{"compound": "Zr2ZnSb3", "space_group": "P-4m2", "method": "DFT (r2SCAN)", "magnetic moment [Bohr magnetons per atom]": 0.00}